According to harmonic transition-state theory on RPBE//rev-vdW-DF2, the conversion of adsorbed CH3CH(CH3)OH to adsorbed CH3CH(CH3)O plus adsorbed hydrogen on Ru(0001) covered beforehand by 1.3 COD per nm² (1.59 nm² cell, cod: 1,5-cyclooctadiene) (remark: may be too fast, as any rise to the separated fragments isn't counted; the reactant is unbound in this method, so this means little) has a log10 of the forward rate constant in s⁻¹ at 200 °C of 7.9, a log10 of the forward rate constant in s⁻¹ at 300 °C of 8.8 and a log10 of the forward rate constant in s⁻¹ at 400 °C of 9.4.